First-principles data

rev-vdW-DF2 run on reaction Mo(C₂H₅)F₄* + H* → MoF₄* + C₂H₆* on the Mo(110) surface (remark: this method puts whole depositions too far uphill) finished: reaction energy relative to isolated adsorbed species, without coadsorbate interactions = 0.01 eV
HSE run on InGaZnO₄ in P2/m, No. 10, pair made of lithium replacing zinc and an indium vacancy (Li(Zn)–V(In)), cation-ordered structure, In site coordinated by 6 O, average distance 2.19 Å, total magnetic moment 2 μB for q = 0 and 1 μB for q = -1 (remark: the same atoms are lower as another defect) finished: transition level ε(0/-) measured from the VBM = 1.03 eV, transition level ε(0/-) measured down from the CBM = 1.99 eV
RPBE + dilute-defect thermodynamics run on Cu3Al in Pmmn, Al vacancy, with the a axis shorter than b (remark: the same calculation in r2SCAN missed its lab check on diffusion in compounds) finished: Arrhenius formation energy at 300 °C at exact stoichiometry = 1.29 eV, effective formation energy at 300 °C with 0.2 at.% excess Al = 1.48 eV, effective formation energy at 300 °C with 0.2 at.% excess Cu = 1.10 eV
r²SCAN run on amorphous oxide with a metal composition of In:Ga:Zn = 4:2:3, O atom (bonded to 1 In, 1 Ga and 2 Zn; 3.56 Å from the defect) at interstitial H (charge -1; as a hydroxyl; nearest metals Ga at 2.4 Å, Zn at 2.6 Å, Zn at 2.8 Å, In at 2.9 Å and Ga at 3.0 Å) (remark: such values missed their lab check; a learned potential made the glass; metals trap two of the electrons, and in HSE06 such forms are almost never as stable as charge +1) finished: ¹⁷O C_Q = 3.34 MHz, η (EFG) = 0.33
optB88-vdW//rev-vdW-DF2 run on the reaction CNH2* → CNH* + H* on Si-terminated ZrSi2(021) (axes c < a < b) (remark: not checked against measurements) finished: reaction energy relative to isolated adsorbed species, without coadsorbate interactions = -0.29 eV
rev-vdW-DF2 run on NH₂/H-terminated AlN(10-10) (one NH₂ on each surface Al, one H on each surface N), band of the scissor of NH2 bonded to Al and Hf (mixed with the scissor of NH2 bonded to Al; one mode per cell) at the reacting site after the step N-H* + HfCl4 → N-HfCl3* + HCl, 0.9 nm² per periodic cell (remark: not checked against measurements; the product may have lower forms) finished: infrared intensity per cell for polarization perpendicular to the surface = 5.2 km/mol
HSE run on CsCl-type LaIn, geometry optimized at the r²SCAN level (remark: the lattice has imaginary phonons at 295 K in one or more functionals) finished: Sharvin conductance per unit area through the (001) plane = 0.209 ×10¹⁵ S/m², Sharvin conductance per unit area through the (110) plane = 0.213 ×10¹⁵ S/m², Sharvin conductance per unit area through the (111) plane = 0.211 ×10¹⁵ S/m²
scalar-relativistic LDA run on an isolated pair of neutral S and W atoms, lowest electronic state found, head-on collision, by centre-of-mass energy (remark: not checked against measurements) finished: r_min(E = 1000 eV) = 0.579 Å, r_min(E = 3000 eV) = 0.4096 Å
harmonic transition-state theory on r2SCAN+rVV10//rev-vdW-DF2 run on elementary step CH₂C(C)C(C)CHCHCC* + * → CH₂C(C)C(C)CHCHC* + C* on Ru(0001) (remark: the same calculation in rev-vdW-DF2 missed its lab check on barriers) finished: log10 of the rate constant of the forward reaction in s⁻¹ at 200 °C = 2.4, log10 of the rate constant of the forward reaction in s⁻¹ at 300 °C = 4.2, log10 of the rate constant of the forward reaction in s⁻¹ at 400 °C = 5.4, log10 of the reverse rate constant in s⁻¹ at 300 °C, per site at unit coverages = -2.1
r2SCAN+rVV10 run on acetic acid adsorbed on bare monoclinic ZrO2(-111), adsorbed without dissociation, 0.75/nm² (remark: at best metastable, as a reacted form is lower in r2SCAN+rVV10) finished: net charge of the adsorbed species by Bader partitioning = -0.14 e, adsorbate-induced shift of the vacuum level = -0.25 eV
RPBE run on non-defect Hf-O bond near the interface of a-SiO₂ covered by a-HfO₂, 2.1 Å into the amorphous HfO2 from interface 1, total charge 0, reaction: Hf-O + HF → Hf-F + H-O (remark: one path at one site in one model; not checked against measurements) finished: E_a,fwd = 1.23 eV, E_TS − E_FS = 0.01 eV, energy of reaction (final minus initial state) = 1.22 eV
ωB97M-V//ωB97X-D3(BJ) run on the gas-phase ion-pair formation e⁻ + NiF → Ni⁺ + F⁻ + e⁻ (remark: not checked against measurements) finished: thermochemical threshold at 0 K = 8.65 eV
r2SCAN-D4//ωB97X-D3(BJ) run on gas-phase dissociative electron attachment e⁻ + ZrEtCl2 → ZrEtCl + Cl⁻ (remark: not checked against measurements; a ground state's spin is unsure) finished: thermochemical threshold at 0 K = 1.79 eV
HSE run on low quartz (SiO₂), pair made of boron replacing silicon and fluorine replacing oxygen (B(Si)–F(O)), charge -1, spin 1/2, about C1 symmetry, nucleus: F with 1 B at 1.48 Å, part of the defect, 2.1 Å from the atom with the most spin (remark: this charge is never the stable one) finished: spin-up minus spin-down electron count in the atom's Voronoi cell = 0.107 electrons, s-projected spin magnetization within the atom's PAW sphere = 0.010 electrons, l = 1 component of the spin population in the atom's PAW sphere = 0.049 electrons
PBEsol + defect scattering theory run on TaSi₂ in P6₂22, No. 180, phosphorus replacing silicon (P(Si)) (remark: not checked against measurements) finished: direction-averaged residual resistivity per atomic percent in the dilute limit = 4.30 μΩ cm per at.%
GGA-PBEsol run on Ca-substituted m-phase HfO₂ (P21/c) with a Ca cation fraction of 3.12% and a compensating O-vacancy fraction of 1.56%, coherent with the (001) plane of the polar phase at -3% biaxial strain, in its own most stable orientation, one SQS supercell (Hf₃₁CaO₆₃) (remark: not checked against measurements) finished: theoretical energy gap (counting any defect levels) = 3.80 eV
transition-state theory on ωB97M-V//r2SCAN+rVV10 run on a-Si₃N₄ surface bearing 4.3 NH₂ groups and 4.3 NH groups per nm², reaction Ru(dmbd)(CO)3 → RuC9H10O3(NH2)* (in which the surface's Si-N bond parts, with what it took from the surface in brackets; Ru(dmbd)(CO)3 = tricarbonyl(2,3-dimethylbutadiene)ruthenium) at a full inhibitor layer of acetylacetone (enol) (bound by Hacac + NH2* → C5H7O2* + NH3; 3.4 per nm²), less one molecule per cell,, 1.16 nm² slab cell, gas phase at 10 Pa (remark: not checked against measurements; its edge-sharing tetrahedra may be unusually reactive; one patch of a glass that a learned potential made; the slab has a lower form; with estimated vibrations) finished: log k (base 10, k in s⁻¹) for the surface reaction from the adsorbed state at 250 °C = -6.8
r2SCAN+rVV10 run on hydroxylated monoclinic HfO2(-111), with 2.3 terminal OH and 2.3 bridging OH per nm², surface O atom (bonded to 3 Hf, and to Si of the adsorbate; 1.2 Å below the adsorbate-free surface's top heavy atom) beside reacted SiH3Cl (split into SiH3 (on Hf and O) and Cl (on Hf)), coverage 0.76 per nm² (remark: other products may be lower) finished: min. O-Hf bond distance = 2.24 Å, max. O-Hf bond distance = 2.34 Å, bond length between surface O and adsorbate Si = 1.83 Å
harmonic transition-state theory on optB88-vdW//rev-vdW-DF2 run on dissociation of adsorbed AlH₃F into adsorbed AlH₃ and an adsorbed F atom on Al-terminated γ-TiAl(110) (remark: the same calculation in rev-vdW-DF2 missed its lab check on barriers; a bond is so stretched that an adsorbate may be little more than its pieces; the barrier may be far too high, as the path may not begin at the reactant's lowest pose) finished: log10 of the rate constant of the forward reaction in s⁻¹ at 200 °C = 2.3, log10 of the rate constant of the forward reaction in s⁻¹ at 300 °C = 4.1, log10 of the rate constant of the forward reaction in s⁻¹ at 400 °C = 5.4
HSE06-D3(BJ)//r2SCAN+rVV10 run on H-Si(100) surface (2×1, 1 H on each dimer atom), etch step (*Si)2(*SiH)SiCl + HF(g) → (*Si)2SiClF + *SiH2 (HF breaking the Si-Si dimer bond), A_cell = 1.18 nm² (remark: its k-points omit Γ, so the gap may be too wide) finished: theoretical initial thin-slab band gap including surface states = 2.10 eV, E_HOMO − E_vac of the slab before reaction = -5.71 eV, energy of the lowest unoccupied state of the initial slab, referenced to vacuum = -3.61 eV, theoretical energy gap E_g of the thin slab with its surface states at the transition state = 2.13 eV, theoretical bandgap of the thin slab with surface states in the adsorbed-product configuration = 2.15 eV
PW6B95-D3(BJ)//ωB97X-D3(BJ) run on the reactant complex of the gas-phase abstraction Rh(acac)(cod) + H → Rh(CH3C(O)CHC(CH2)O)(cod) + H2, doublet; acac: acetylacetonate, cod: 1,5-cyclooctadiene (remark: not checked against measurements) finished: enthalpy change from the free reactants at 298 K = -93.1 kJ/mol
r2SCAN+rVV10 run on P4mm PbTiO₃(001) ferroelectric capacitor with SrO-terminated SrMoO₃(001) top and bottom electrodes in short circuit, 17 cation planes thick, ending in TiO2, cubic perovskite SrMoO3 strained to fit the film, abrupt single-domain model, at the interface that the polarization points away from (remark: not checked against measurements) finished: areal density of contacts between titanium in the film and oxygen in the electrode = 6.6 per nm², minimum Ti(film)–O(electrode) interatomic distance d_min = 2.26 Å, average Ti–O contact length (Ti in the film, O in the electrode) = 2.26 Å, areal density of contacts between oxygen in the film and strontium in the electrode = 26.6 per nm², minimum O(film)–Sr(electrode) interatomic distance d_min = 2.55 Å, average O–Sr contact length (O in the film, Sr in the electrode) = 2.55 Å
transition-state theory on rev-vdW-DF2//r2SCAN+rVV10 run on pristine Pt(111), reaction MoCl5 → MoCl4* + Cl* at a full inhibitor layer of (dimethylamino)trimethylsilane (bound by SiMe3(NMe2) → SiC5H14N* + ½ H2; 1.8 per nm²), 1.67 nm² slab cell, gas phase at 10 Pa (remark: not checked against measurements; an unconfirmed saddle; its electronic state is in doubt; the inhibitors move aside, over an unknown barrier; with estimated vibrations) finished: E_a(from adsorbed state, 400 °C) in the Arrhenius rate law = 0.24 eV, log k (base 10, k in s⁻¹) for the surface reaction from the adsorbed state at 400 °C = 11.4, common logarithm of the rate coefficient for the reverse process (per second) at 400 °C = 10.2, log₁₀ of the forward reaction rate per surface site (s⁻¹) at 400 °C, back reaction ignored = 4.1
r2SCAN on HSE06 geometries run on 3C-SiC, hydrogen at an interstitial site (Hᵢ), 3C polytype, charge 0, spin 1/2, about Cs symmetry, nucleus: Si with 1 H at 1.66 Å and 3 C at 1.82 Å, with the most spin (remark: this charge is never the stable one; the cell is far too small for this state) finished: spin-up minus spin-down electron count in the atom's Voronoi cell = 0.143 electrons